Calculated properties

compound; space group; system; method; remark; result
HgZnSn2Sb4; I-4; +4.5% shear deformation between [110] and [001]; r2SCAN+D3(BJ)-ATM; -; "energy relative to the unstrained cell 6.233 meV/atom; shear stress 1.378 GPa"
Tl3TeBr; C2/m; under biaxial strain of -3% in the (100) plane; PBEsol; -; "energy relative to the unstrained cell 4.499 meV/atom; mean in-plane stress, positive in tension -0.745 GPa"
Zr3SSe5; P3m1; under biaxial strain of +1% in the (0001) plane; LDA; -; "energy relative to the unstrained cell 1.639 meV/atom; mean in-plane stress, positive in tension 1.308 GPa"
rhombohedral graphite (C); R-3m; +1.12% shear deformation between [1-100] and [11-20]; GFN1-xTB (tight binding); -; "energy relative to the unstrained cell 1.393 meV/atom; shear stress 4.666 GPa"
beta-BaHfP2O8; -; under biaxial strain of +0.75% in the (0001) plane; r²SCAN; -; "energy relative to the unstrained cell 1.229 meV/atom; mean in-plane stress, positive in tension 1.737 GPa"
HfZr2N; C2; +1% uniaxial strain along [100]; MACE-MPA-0 (machine-learned potential); -; "energy relative to the unstrained cell 0.905 meV/atom; uniaxial stress, positive in tension 1.621 GPa"
HfPtPdCu; I-4m2; under biaxial strain of +2.4% in the (001) plane; AM05; doubtful; energy relative to the unstrained cell 13.29 meV/atom
BSi2As; I-42d; under biaxial strain of -0.75% in the (001) plane; MACE-MPA-0 (machine-learned potential); -; "energy relative to the unstrained cell 0.645 meV/atom; mean in-plane stress, positive in tension -0.864 GPa"
3R-AgAlO2; -; under biaxial strain of +0.8% in the (0001) plane; r²SCAN; -; "energy relative to the unstrained cell 1.518 meV/atom; mean in-plane stress, positive in tension 3.029 GPa"
TiCr2; Fd-3m; -0.5% [111] uniaxial strain; PET-OMat-S (machine-learned potential); -; "energy relative to the unstrained cell 0.201 meV/atom; uniaxial stress, positive in tension -0.933 GPa"
Hg5SSeTe3; R3m; +1% uniaxial strain along [0001]; LDA; -; "energy relative to the unstrained cell 0.579 meV/atom; uniaxial stress, positive in tension 0.602 GPa"
Be2CdZn3Te6; P3m1; +4.5% shear strain between [1-100] and [11-20]; optPBE-vdW; -; "energy relative to the unstrained cell 4.236 meV/atom; shear stress 1.049 GPa"
ZrN; P-62m; under biaxial strain of -1.2% in the (0001) plane; PET-OMAD-S (machine-learned potential); -; "energy relative to the unstrained cell 4.862 meV/atom; mean in-plane stress, positive in tension -5.193 GPa"
SnSi2; I-4m2; -2% biaxial strain in the (001) plane; PET-OMat-S (machine-learned potential); -; "energy relative to the unstrained cell 7.199 meV/atom; mean in-plane stress, positive in tension -2.326 GPa"
red ZnP2; -; +1.5% shear deformation between [001] and [100]; MACE-MPA-0+D3(BJ) (machine-learned potential); -; "energy relative to the unstrained cell 0.416 meV/atom; shear stress 0.463 GPa"
BaCo2F6; P-31m; +1.6% [11-20] uniaxial strain; MACE-MPA-0 (machine-learned potential); -; "energy relative to the unstrained cell 0.616 meV/atom; uniaxial stress, positive in tension 0.746 GPa"